InGaN2 in Cm (-0.75% biaxial strain in the (010) plane) was studied in GGA-PBEsol, where its hole mass (harmonic mean over directions) equals 0.195 m_e, its energy relative to the unstrained cell equals 1.469 meV/atom and its mean in-plane stress, positive in tension equals -2.227 GPa.

Within GGA-PBE, ordered Sr0.875Ca0.125TiO3 in No. 221 ((111) plane strained biaxially by +1%) is found to have a hole mass (harmonic mean over directions) of 1.211 m_e, an energy relative to the unstrained cell of 2.389 meV/atom and a mean in-plane stress, positive in tension of 3.357 GPa.

SnSi5C6 in P3m1 was studied in GGA-PBEsol, where its hole mass (harmonic mean over directions) equals 0.598 m_e, its shear modulus (Hill average) equals 156.9 GPa, its Young's modulus (Hill average) equals 373.9 GPa, its elastic constant C11 equals 428.3 GPa and its elastic constant C12 equals 106.1 GPa.

ordered PbZr0.5Hf0.5O3 in No. 123 was studied in mBJ (remark: doubtful), where its hole mass (harmonic mean over directions) equals 0.612 m_e.

SiO2 (silica) in No. 227 (uniaxial strain ∥ [001]: +1.2%) was studied in GLLB-SC (remark: doubtful), where its hole mass (harmonic mean over directions) equals 1.780 m_e.

Li2 Mg1 O7 Sb2 in No. 139 (at a pressure of 6 GPa) was studied in GGA-PBE, where its hole mass (harmonic mean over directions) equals 2.071 m_e.

Within GGA-PBEsol, Ag2O3 (silver(III) oxide) in No. 43 is found to have a hole mass (harmonic mean over directions) of 2.777 m_e.

Within GGA-PBE, Cl2 I1 K3 in No. 187 (at a pressure of 6 GPa) is found to have a hole mass (harmonic mean over directions) of 0.756 m_e.